Simulation summary

Compound	Space group	Functional	Longitudinal sound speed of a polycrystal [km/s]	Shear sound speed of a polycrystal [km/s]	Debye temperature from the elastic constants [K]
Sc4C3	I-43d	r2SCAN+rVV10, from the elastic constants	7.56	4.37	611